{"compound": "Sb₂STe₂", "space_group": "R3̄m", "method": "HISS", "computed smallest direct gap [eV]": 0.570, "hole mass (harmonic mean over directions) [m_e]": 0.123}
{"compound": "Zr₂NiS₄", "space_group": "Cm", "method": "HSE06 hybrid DFT", "computed smallest direct gap [eV]": 0.801}
{"compound": "K₂MgGeSe₄", "space_group": "I4̄2m", "system": "(001) facet, 10.0 Å thick film", "method": "HSE06 hybrid DFT", "computed smallest direct gap [eV]": 1.187}
{"compound": "ordered Cd₀.₅Zn₀.₅O", "space_group": "Cmc2₁", "system": "(010) facet, 6.3 Å thick film", "method": "HSEsol", "computed smallest direct gap [eV]": 1.598}
{"compound": "Ba2HfO4", "space_group": "I4/mmm", "system": "(001) surface, 20.0 Å film", "method": "PBE0@PBE", "computed smallest direct gap [eV]": 4.931}
{"compound": "ordered BaSe₀.₅Te₀.₅", "space_group": "P4/mmm", "system": "(110) facet, 10.1 Å thick film", "method": "HSE06 hybrid DFT", "computed smallest direct gap [eV]": 2.582}
{"compound": "ordered W₀.₅Mo₀.₅S₂", "space_group": "Pc", "system": "2D slab, layer count 1", "method": "MS-PBEl", "computed smallest direct gap [eV]": 1.882, "expt.": "bulk W0.5Mo0.5S2 (alloy, P63/mmc): smallest direct gap 1.86 eV (300 K, A exciton transition energy, exciton binding not added)"}
{"compound": "Ag₂HgSiSe₃Te", "space_group": "Cm", "system": "(010) facet, 12.5 Å thick film", "method": "DFT (PBEsol)", "computed smallest direct gap [eV]": 0.869}
{"compound": "Cd4HgS3Te2", "space_group": "Cm", "system": "(010) surface, 8.6 Å film", "method": "DFT (PBEsol)", "computed smallest direct gap [eV]": 1.381}
{"compound": "TiSn₂S₆", "space_group": "P3̄1m", "system": "2D slab, layer count 1", "method": "HSE06+D3", "computed smallest direct gap [eV]": 1.608}
{"compound": "Rb₂TiBr₄I₂", "space_group": "C2/m", "method": "N12-SX", "computed smallest direct gap [eV]": 2.351}
{"compound": "In2ZrCl6", "space_group": "C2/m", "method": "DFT (PBEsol)", "computed smallest direct gap [eV]": 2.755}
{"compound": "Ge₃O₄", "system": "(010)-oriented film, around 12 angstroms thick, outermost oxygen swapped out for sulfur", "method": "HISS", "computed smallest direct gap [eV]": 2.637}
{"compound": "ordered Cd₀.₆Zn₀.₄S", "space_group": "Imm2", "system": "(100) facet, 5.9 Å thick film", "method": "DFT-LDA", "computed smallest direct gap [eV]": 2.028}
{"compound": "InBN2", "space_group": "I-42d", "method": "HSE06 hybrid DFT", "computed smallest direct gap [eV]": 3.145}
{"compound": "Ca₂CrN₃", "space_group": "P1̄", "system": "(100) facet, 14.1 Å thick film", "method": "HISS", "computed smallest direct gap [eV]": 2.623}
{"compound": "CdSiPAs", "space_group": "Cc", "method": "DFT (PBEsol)", "computed smallest direct gap [eV]": 1.097}
{"compound": "BaO", "space_group": "P63/mmc", "method": "vdW-DF2", "computed smallest direct gap [eV]": 1.983, "expt.": "BaO (NaCl type, Fm-3m): smallest direct gap 3.98 eV (single crystal, 2 K, direct gap at X point)"}
{"compound": "K₂SrCd₂O₄", "space_group": "C2/m", "system": "(010) facet, 5.6 Å thick film", "method": "HISS", "computed smallest direct gap [eV]": 3.342}
{"compound": "YInSnBr6", "space_group": "P312", "system": "(11-20) surface, 14.8 Å film", "method": "HSE06 hybrid DFT", "computed smallest direct gap [eV]": 3.513}
{"compound": "ordered CsYS₁.₅Te₀.₅", "space_group": "P3m1", "system": "(112̄0) facet, 4.1 Å thick film", "method": "HSE06 hybrid DFT", "computed smallest direct gap [eV]": 3.246}
{"compound": "SrAuP", "space_group": "P2₁3", "method": "HISS", "computed smallest direct gap [eV]": 1.641, "hole mass (harmonic mean over directions) [m_e]": 0.642}
{"compound": "In₂AsBi", "space_group": "I4̄2d", "system": "(110) facet, 4.6 Å thick film", "method": "sX-LDA", "computed smallest direct gap [eV]": 1.624}
{"compound": "Ag2PbBr4", "space_group": "C2/m", "system": "(010) surface, 11.2 Å film", "method": "HSE06 hybrid DFT", "computed smallest direct gap [eV]": 2.943}